{"formula": "amorphous InGaZnO4 of low density (5.24 g/cm³)", "case": "O atom (bonded to 2 In, 1 Ga and 1 Zn; 3.32 Å from the defect) at interstitial H (charge -1; as a hydroxyl; nearest metals Ga at 2.5 Å, In at 2.6 Å, In at 2.8 Å, In at 2.8 Å and In at 3.1 Å)", "xc": "r2SCAN", "remark": "not checked against measurements; a learned potential made the glass; metals trap two of the electrons, and in HSE06 such forms are almost never as stable as charge +1; without the cell's charged background, about 0.2 eV higher per unit of positive charge; with the core hole its sign may differ", "O 1s BE shift (initial state only) vs. mean O BE of the defect-free film [eV]": 0.22, "initial-state O 1s core-level binding energy shift relative to the same atom in the defect-free structure [eV]": 0.12}
{"formula": "amorphous In2O3", "case": "O atom (bonded to 3 In; 3.91 Å from the defect) at interstitial H (charge +1; as a hydroxyl; nearest metals In at 2.5 Å, In at 2.5 Å, In at 2.6 Å, In at 2.7 Å and In at 2.8 Å)", "xc": "r2SCAN", "remark": "not checked against measurements; a learned potential made the glass; without the cell's charged background, about 0.2 eV higher per unit of positive charge; with the core hole its sign may differ", "O 1s BE shift (initial state only) vs. mean O BE of the defect-free film [eV]": -0.59, "initial-state O 1s core-level binding energy shift relative to the same atom in the defect-free structure [eV]": 0.11}
{"formula": "amorphous Ga-Zn oxide (Ga:Zn = 2:1)", "case": "O atom (bonded to 3 Ga; 2.75 Å from the defect) at interstitial H (charge -1; as a hydroxyl; nearest metals Ga at 2.4 Å, Zn at 2.4 Å, Ga at 2.7 Å, Ga at 2.9 Å and Ga at 2.9 Å)", "xc": "r2SCAN", "remark": "not checked against measurements; a learned potential made the glass; metals trap two of the electrons, and in HSE06 such forms are almost never as stable as charge +1; includes a lasting rearrangement of the glass; without the cell's charged background, about 0.2 eV higher per unit of positive charge; with the core hole its sign may differ", "O 1s BE shift (initial state only) vs. mean O BE of the defect-free film [eV]": 0.23, "initial-state O 1s core-level binding energy shift relative to the same atom in the defect-free structure [eV]": -0.07}
{"formula": "amorphous gallium zinc oxide with an atomic Ga:Zn ratio of 5:1", "case": "O atom (neighbours Ga at 1.85 Å (which has 4 O), Ga at 1.87 Å (5 O), Zn at 2.08 Å (4 O)), defect-free quenched configuration #2", "xc": "r2SCAN", "remark": "not checked against measurements; a learned potential made the glass", "O 1s BE shift (initial state only) vs. mean O BE of the defect-free film [eV]": 0.07}
{"formula": "a-InGaZnO (In:Ga:Zn = 3:1:1)", "case": "O atom (bonded to 2 In and 2 Zn; 3.58 Å from the defect) at an O vacancy (charge 0; the missing O was bonded to 1 In and 3 Zn; nearest metals In at 1.2 Å, Zn at 2.0 Å, Zn at 2.4 Å, Zn at 2.8 Å and Zn at 3.3 Å)", "xc": "r2SCAN", "remark": "not checked against measurements; a learned potential made the glass; with the core hole its sign may differ", "O 1s BE shift (initial state only) vs. mean O BE of the defect-free film [eV]": -0.06, "initial-state O 1s core-level binding energy shift relative to the same atom in the defect-free structure [eV]": -0.09}
{"formula": "amorphous In-Ga-Zn oxide (In:Ga:Zn = 3:2:1)", "case": "O atom (bonded to 2 In and 1 Ga; 3.47 Å from the defect) at an O vacancy (charge +2; the missing O was bonded to 3 In and 1 Ga; nearest metals Ga at 2.1 Å, In at 2.3 Å, In at 2.4 Å, In at 2.8 Å and Zn at 2.9 Å)", "xc": "r2SCAN", "remark": "not checked against measurements; a learned potential made the glass; includes a lasting rearrangement of the glass; without the cell's charged background, about 0.2 eV higher per unit of positive charge; with the core hole its sign may differ", "O 1s BE shift (initial state only) vs. mean O BE of the defect-free film [eV]": -0.20, "initial-state O 1s core-level binding energy shift relative to the same atom in the defect-free structure [eV]": 0.14}
{"formula": "a-InGaZnO (In:Ga:Zn = 1:3:6)", "case": "O atom (bonded to 1 In, 1 Ga and 1 Zn; 2.53 Å from the defect) at interstitial H (charge -1; as H on metal; nearest metals Ga at 1.6 Å, In at 2.4 Å, Zn at 2.9 Å, Ga at 2.9 Å and Ga at 3.0 Å)", "xc": "r2SCAN", "remark": "not checked against measurements; a learned potential made the glass; usually not the lowest form at this charge; without the cell's charged background, about 0.2 eV higher per unit of positive charge; with the core hole its sign may differ", "O 1s BE shift (initial state only) vs. mean O BE of the defect-free film [eV]": -0.69, "initial-state O 1s core-level binding energy shift relative to the same atom in the defect-free structure [eV]": -0.02}
{"formula": "a-InGaZnO (In:Ga:Zn = 2:1:1)", "case": "O atom (bonded to 2 In and 2 Ga; to 2 In and 1 Ga without the defect; 3.33 Å from the defect) at an O vacancy (charge 0; the missing O was bonded to 2 In and 2 Zn; nearest metals In at 1.3 Å, In at 1.8 Å, Zn at 2.3 Å, Zn at 2.7 Å and Ga at 3.5 Å)", "xc": "r2SCAN", "remark": "not checked against measurements; a learned potential made the glass; includes a lasting rearrangement of the glass; with the core hole its sign may differ", "O 1s BE shift (initial state only) vs. mean O BE of the defect-free film [eV]": 0.38, "initial-state O 1s core-level binding energy shift relative to the same atom in the defect-free structure [eV]": 0.43}